[rev-vdW-DF2//r2SCAN+rVV10] chlorinated m-HfO₂(1̄11) (2.3 terminal Cl/nm², 6.9 bridging Cl/nm²), reaction Cl* + Hf(MeCp)2Me(OMe) → OMe* + Hf(MeCp)2MeCl (Hf(MeCp)2Me(OMe) = methoxo(methyl)bis(methylcyclopentadienyl)hafnium), supercell area of 1.31 nm² (remark: r2SCAN+rVV10 missed its lab check on barriers; includes the strain of a crowded layer): energy barrier with respect to the adsorbed state = 1.83 eV, ETS − E(separated reactants) = 1.16 eV